DD-PBE0 run on sodium rubidium thallium fluoride NaRb2TlF6 (R-3) finished: calculated band gap = 8.77 eV
DFT (LDA) run on titanium zinc germanide Ti2ZnGe (I4/mmm) finished: calculated band gap = 0.00 eV
DFT-r2SCAN run on Hf-Ta-In compound HfTaIn4 (P4/mmm), +2% biaxial strain in the (001) plane (remark: without LO-TO splitting) finished: highest zone-center phonon = 168 cm-1
BLYP run on Cs4H4S2TeSe (Cm) (remark: doubtful) finished: hole mass (harmonic mean over directions) = 1.084 m_e
DFT-HSE06 run on Ga2In5P3Sb4 (R3m) finished: volume = 29.4 Å³/atom
GAM run on niobium vanadium boride NbVB8 (C2/m) finished: volume = 8.1 Å³/atom
DFT-PBEsol run on BiCuO2 (P63/mmc) finished: hole mass (harmonic mean over directions) = 1.526 m_e, shear modulus (Hill average) = 18.56 GPa, Young's modulus (Hill average) = 52.63 GPa, elastic constant C11 = 135.2 GPa, elastic constant C12 = 70.84 GPa
HSE06+D3 run on H5NBr2 (Imm2), at 2 GPa finished: calculated band gap = 5.93 eV
DFT-r2SCAN run on normal spinel magnesium indate finished: formation energy = -2.13 eV/atom
PET-OMat-S (machine-learned potential) run on Nb-V-Pd compound NbV3Pd8 (C2/m) (remark: without LO-TO splitting) finished: highest zone-center phonon = 221 cm-1
DFT-r2SCAN run on lead mercury selenide Pb6HgSe7 (I4/mmm) finished: calculated smallest direct gap = 0.759 eV
PET-OMat-S (machine-learned potential) run on Hg2AgBS4 (I-4) finished: bulk modulus = 61 GPa
DFT-HSE06 run on Y4Ga2O (I4/mmm) finished: calculated band gap = 0.00 eV
DFT (LDA) run on zinc aluminum bismuth oxide Zn2AlBiO6 (R3) finished: calculated smallest direct gap = 1.004 eV
rVV10 run on B2BrI5 (Pm), at 2 GPa (remark: without LO-TO splitting) finished: highest zone-center phonon = 713 cm-1
MACE-MPA-0 (machine-learned potential) run on CsKPdO2 (C2/m) finished: formation energy = -1.05 eV/atom